Computed values

NaCl-type lanthanum monoarsenide(110) slab, 19.7 Å film
functional: PW91
remark: doubtful: it includes the strain energy of another functional's geometry
surface energy: 1.1 J/m2

wurtzite mercury(II) telluride(10$\bar{1}$0) slab (P6$_3$mc), 4.0 Å film
functional: DFT (PBE)
remark: doubtful: it includes the strain energy of another functional's geometry
surface energy: 0.1 J/m2

cobalt monoboride(100) slab (Pnma), 10.2 Å film
functional: DFT (PBEsol)
surface energy: 3.5 J/m2

Mg3Zn2O5 (Immm), (010) surface, 4.3 Å film
functional: r2SCAN meta-GGA
surface energy: 1.0 J/m2

magnesium metasilicate(100) slab (C2/m), 20.7 Å film
functional: MACE-MPA-0 (machine-learned potential)
surface energy: 0.9 J/m2

C40 TaSi2 (P6422), (0001) surface, 6.6 Å film
functional: DFT (PBE)
remark: doubtful: it includes the strain energy of another functional's geometry
surface energy: 2.3 J/m2

LiNbO3-type lithium metatantalate(11$\bar{2}$0) slab, 7.7 Å film
functional: DFT (PBE)
remark: doubtful: it includes the strain energy of another functional's geometry
surface energy: 1.3 J/m2

Ga2PBi (R3m), (11-20) surface, 8.4 Å film
functional: DFT (PBE)
surface energy: 0.3 J/m2